First-principles data

With GGA-PBE, we obtain for neutral interstitial H in tetragonal nickel monosulfide (P4₂/mmc) (simulation box of 32 atoms) a calculated gap between filled and empty levels of 0.000 eV.
Calculations on a neutral O vacancy in KReO4 (C2/c) (24-atom cell) with PBE0@PBE yield a calculated gap between filled and empty levels of 4.075 eV.
Calculations on Br incorporated on the Te sublattice in orthorhombic CdHgSeTe (Pmm2) (12.5% Br doping) with r²SCAN yield a calculated gap between filled and empty levels of 0.000 eV.
Calculations on neutral Al on the Sb site (site 2 of 2) in monoclinic GaAlAsSb (Pm) (simulation box of 32 atoms) with PBE+D3(BJ) yield a calculated gap between filled and empty levels of 0.000 eV.
With GGA-PBE, we obtain for N substituting for O (site 4 of 4) in RbKNb2O6 (Amm2) (16.7% N) a calculated gap between filled and empty levels of 0.000 eV.
With PBE+D3, we obtain for trigonal InGa₂As₃ (P3m1) a calculated gap between filled and empty levels of 0.000 eV.
With rev-vdW-DF2, we obtain for Bi substituting for Te in WMoSe2Te2 (P-6m2) (1 in 8) a calculated gap between filled and empty levels of 0.000 eV and a calculated widest gap near the Fermi level of 0.220 eV.
With DFT-LDA, we obtain for a neutral H interstitial in SnPtS3Se (P3m1) (under -0.8% of biaxial strain in the (0001) plane (on the ordered crystal's own axes), 24-atom cell) a calculated gap between filled and empty levels of 0.000 eV.
Calculations on hexagonal ordered Ge₀.₇₅Si₀.₂₅ (P-6m2) with GGA-PBEsol yield a calculated gap between filled and empty levels of 0.000 eV.
With r²SCAN, we obtain for neutral Te on the Ge site in alpha-germanium monotelluride (simulation box of 32 atoms) (remark: doubtful) a calculated gap between filled and empty levels of 0.000 eV.
With r²SCANh, we obtain for Si substituting for Sb in SnBi2Sb2Te7 (P-3m1) (16.7% Si) (remark: doubtful: the step to a band edge, which was taken from another method's bands, may not hold here) a calculated gap between filled and empty levels of 0.000 eV.
With PBE0, we obtain for a neutral vacant Te site in tetragonal ReSTe (I-4m2) (simulation box of 24 atoms) a calculated gap between filled and empty levels of 0.000 eV.
Calculations on Te incorporated on the Sb sublattice in wurtzite indium(III) antimonide (5.56% Te doping) with GGA-PBE yield a calculated gap between filled and empty levels of 0.000 eV.
Calculations on S incorporated on the Se sublattice (3-fold site) in trigonal As₅SbSe₂Te₇ (P3m1) (1/6 substitution) with HSEsol yield a calculated gap between filled and empty levels of 0.181 eV.
Calculations on NbP (I41md) with r²SCAN yield a calculated gap between filled and empty levels of 0.017 eV.
With HSEsol, we obtain for C incorporated on the Ge sublattice (site 4 of 5) in orthorhombic ordered Si₀.₁₂₅Ge₀.₈₇₅ (Amm2) (1/28 substitution) a calculated gap between filled and empty levels of 0.093 eV.
Calculations on In incorporated on the Ge sublattice in orthorhombic germanium(IV) sulfide (Ibam) (1-in-12 doping, with -2.4% equibiaxial strain parallel to (001)) with PBE0 yield a calculated gap between filled and empty levels of 0.000 eV.
With rev-vdW-DF2, we obtain for a neutral W vacancy in WMoTe4 (Pmma) (24-atom cell) a calculated gap between filled and empty levels of 0.000 eV.
With r²SCAN, we obtain for S incorporated on the F sublattice in cubic elpasolite cesium sodium yttrium fluoride (8.33% S doping) (remark: doubtful) a calculated gap between filled and empty levels of 1.025 eV.
Calculations on N incorporated on the O sublattice (site 1 of 3) in orthorhombic GeTi₃O₈ (C222) (4.17% N doping) with PBE0 yield a calculated gap between filled and empty levels of 3.010 eV, a net spin moment of the cell of 1 μB and a largest spin moment on one atom of 0.546 μB.
With optB88-vdW, we obtain for tetragonal indium(III) arsenide (I-4m2) (with -1.5% equibiaxial strain applied parallel to (001)) a calculated gap between filled and empty levels of 0.000 eV.
With DFT-LDA, we obtain for Ti incorporated on the Sc sublattice in rocksalt scandium mononitride (12.5% Ti doping) a calculated gap between filled and empty levels of 0.000 eV.
Calculations on a neutral vacant Ge site (site 1 of 2) in monoclinic HfSnGe₂O₈ (C2) (simulation box of 24 atoms) with HSE06@PBE yield a calculated gap between filled and empty levels of 2.172 eV, a net spin moment of the cell of 4 μB and a largest spin moment on one atom of 0.449 μB.
Calculations on rhombohedral ordered PbS₀.₇₅Se₀.₂₅ (R-3m) with GGA-PBEsol yield a calculated gap between filled and empty levels of 0.118 eV.
Calculations on a neutral vacant Te site (site 6 of 6) in trigonal Bi₅SbTe₆ (P3m1) (simulation box of 36 atoms) with HSE03 (remark: doubtful: the step to a band edge, which was taken from another method's bands, may not hold here) yield a calculated gap between filled and empty levels of 0.100 eV.
Calculations on Ga incorporated on the Sn sublattice (4-fold site) in trigonal Sn₂Si₄C₃Ge₃ (P3m1) (1/6 substitution) with PBE+D3 yield a calculated gap between filled and empty levels of 0.000 eV.
Calculations on Ga incorporated on the Hg sublattice in trigonal ordered Cd₀.₅Hg₀.₅Te (P3m1) (1/9 substitution) with r²SCAN yield a calculated gap between filled and empty levels of 0.000 eV.
With PBEsol+D3, we obtain for Hg incorporated on the Ga sublattice (site 2 of 4) in monoclinic Ga₂AlN₂P (Cm) (25% Hg doping) a calculated gap between filled and empty levels of 0.000 eV.
Calculations on trigonal ordered Sn₀.₂₅Ge₀.₆₂₅Si₀.₁₂₅ (P3m1) (with -2.4% equibiaxial strain applied parallel to (0001)) with GGA-PBE yield a calculated gap between filled and empty levels of 0.000 eV.
Calculations on rhombohedral Al₂NP (R3m) with revPBE+D3(BJ) yield a calculated gap between filled and empty levels of 0.000 eV.
With DFT-LDA, we obtain for trigonal ZrTi₂S₆ (P-3m1) a calculated gap between filled and empty levels of 0.000 eV.
Calculations on P incorporated on the S sublattice (site 3 of 4) in trigonal HfSnS₄ (P3m1) (25% P doping) with LDA (VWN) yield a calculated gap between filled and empty levels of 0.000 eV.